DFT results

Zr2TaSiC4 (P3m1), (11-20)-oriented surface, 6.8 Å film
functional: BEEF-vdW
remark: doubtful: the gap is so narrow that the bands may be crossed or inverted
theoretical band gap: 0.1 eV

MgCd2ZnO4 (C2/m)
functional: HISS
theoretical smallest direct gap: 3.309 eV

Li2AlGaSe4 (Pc)
functional: DFT (r2SCAN)
energy of formation: -1.2 eV/atom

AgGaAl5 (P4/mmm)
functional: DFT (PBEsol)
density of states within about 0.4 eV of the Fermi level: 0.393 states/eV per atom

YBiO4 (C2/c)
functional: DFT (PBEsol)
bulk modulus: 136 GPa

Ni6TiGe4 (P-6m2)
functional: DFT (PBEsol)
theoretical band gap: 0.0 eV

hexagonal YSi2
functional: hybrid DFT (HSE06)
density of states within about 0.4 eV of the Fermi level: 0.461 states/eV per atom

Nb3WNi4Ge4 (Pm)
functional: DFT (PBEsol)
energy of formation: -0.5 eV/atom

ZrTiMoCu (F-43m), Mg dopant on a Ti site (Mg_Ti), 1 in 8
functional: DFT (r2SCAN)
density of states within about 0.4 eV of the Fermi level: 0.695 states/eV per atom

VCrCl4I2 (C2/m)
functional: rVV10
remark: not the ground state; doubtful: the cell and its end members may not have kept one structure
energy of mixing from VCl2I and CrCl2I in the Cmcm structure: 16.88 meV/atom

Mg2ZnS3 (Cc), In dopant on a Zn site (In_Zn), 1 in 6
functional: r2SCAN+D4
net spin moment of the cell: 1 μB
largest spin moment on one atom: 0.232 μB

W4MoGe5Si5 (Cm), neutral Ge vacancy (V_Ge) (next to 2 Ge, 3 Si and 5 W), 30-atom cell
functional: HSEsol
density of states within about 0.4 eV of the Fermi level: 0.287 states/eV per atom

Sn2Te3 (R-3m), Br dopant on a Te site (Br_Te) (3-fold site), 1 in 21
functional: rVV10
density of states within about 0.4 eV of the Fermi level: 0.574 states/eV per atom

NbPtGe (P-6m2), (11-20)-oriented surface, 6.5 Å film
functional: DFT (LDA)
work function: 4.8 eV

TiCoCuSn (F-43m)
functional: hybrid DFT (HSE06)
theoretical widest gap near the Fermi level: 0.312 eV
theoretical gap between filled and empty levels: 0.312 eV

TiMo3Se4Te4 (P3m1), S substituting for Se (site 2 of 4), 1 in 12
functional: PET-OMAD-S (machine-learned potential)
remark: doubtful: it includes the strain energy of another functional's geometry
substitution energy: -0.2 eV